Computed values

Within LDA, Ir2La2Si(100) surface (C2/c) is found to have a surface energy of 1.32 J/m².

CrCa26F54 (Immm) was studied in r2SCAN, where its theoretical band gap equals 1.63 eV.

The (041) surface of Ca3Au2Bi2 (Cmmm) was studied in r2SCAN+rVV10, where its surface energy equals 0.82 J/m².

Nb2Ca3O8 (C2/m) was studied in HSE06, where its theoretical least direct gap equals 5.96 eV.